Within DFT (r2SCAN), Zr on Si's site next to a vacancy of O in α-quartz SiO2 in P3221 (charge 0) (remark: such values missed their lab check) is found to have an initial-state shift in O 1s core-electron binding energy (ΔCEBE) from its perfect-crystal value, for a single atom 2.2 Å from the defect center of -0.19 eV, an initial-state O 1s core-level binding-energy shift relative to the perfect crystal (single atom 2.3 Å from the defect center, lower value of the 2 inequivalent sites at that distance) of -0.22 eV, an O 1s BE shift vs. defect-free bulk in the initial-state approximation (single atom 2.3 Å from the defect centre, higher-valued of 2 environments at this distance) of -0.15 eV, an initial-state shift in O 1s core-electron binding energy (ΔCEBE) from its perfect-crystal value, for a single atom 3.0 Å from the defect center of -0.31 eV, an initial-state shift in O 1s core-electron binding energy (ΔCEBE) from its perfect-crystal value, for a single atom 3.2 Å from the defect center of -0.30 eV and an initial-state O 1s core-level binding-energy shift relative to the perfect crystal (single atom 3.3 Å from the defect center, lower value of the 2 inequivalent sites at that distance) of -0.25 eV. Cl on O's site next to N on O's site in monoclinic ZrO2 in P21/c (charge 0, on the O site with 3 Zr at 2.05 to 2.16 Å and the O site with 4 Zr at 2.15 to 2.27 Å) was studied in DFT (r2SCAN) (remark: such values missed their lab check), where its initial-state shift in O 1s core-electron binding energy (ΔCEBE) from its perfect-crystal value, for a single atom 2.2 Å from the defect center equals 0.00 eV, its initial-state shift in O 1s core-electron binding energy (ΔCEBE) from its perfect-crystal value, for a single atom 3.1 Å from the defect center equals -0.20 eV, its initial-state shift in O 1s core-electron binding energy (ΔCEBE) from its perfect-crystal value, for a single atom 3.6 Å from the defect center equals -0.05 eV, its initial-state O 1s core-level binding-energy shift relative to the perfect crystal (single atom 3.7 Å from the defect center, lower value of the 2 inequivalent sites at that distance) equals -0.11 eV, its O 1s BE shift vs. defect-free bulk in the initial-state approximation (single atom 3.7 Å from the defect centre, higher-valued of 2 environments at this distance) equals 0.10 eV and its initial-state ΔBE(O 1s) w.r.t. perfect crystal (one atom at r = 3.9 Å from defect center, 3rd highest value of 3 site types at this r) equals -0.13 eV. A Rh dopant on a Hf site (Rh_Hf) in m-HfO2 (charge state -3) was studied in DFT (r2SCAN) (remark: such values missed their lab check), where its initial-state O 1s core-level binding-energy shift relative to the perfect crystal (single atom 2.0 Å from the defect center, lower value of the 2 inequivalent sites at that distance) equals -0.63 eV, its O 1s BE shift vs. defect-free bulk in the initial-state approximation (single atom 2.0 Å from the defect centre, higher-valued of 2 environments at this distance) equals -0.57 eV, its initial-state O 1s core-level binding-energy shift relative to the perfect crystal (single atom 2.1 Å from the defect center, lower value of the 2 inequivalent sites at that distance) equals -0.64 eV, its O 1s BE shift vs. defect-free bulk in the initial-state approximation (single atom 2.1 Å from the defect centre, higher-valued of 2 environments at this distance) equals -0.42 eV, its initial-state ΔBE(O 1s) w.r.t. perfect crystal (one atom at r = 3.1 Å from defect center, 3rd highest value of 3 site types at this r) equals -1.21 eV and its initial-state O 1s core-level binding energy shift relative to the pristine crystal for an atom 3.1 Å from the defect center (2nd highest value among 3 inequivalent site types at that distance) equals -1.13 eV.